[PBEsol on HSE06 geometries] silicon-I, substitutional silver, charge -1, spin 1, about C3v symmetry, nucleus: Si with 4 Si at 2.35 to 2.36 Å, 3.85 Å from the atom with the most spin, mean of 6 alike (remark: the ground state is unsure): Voronoi atomic spin population ρ = 0.039 electrons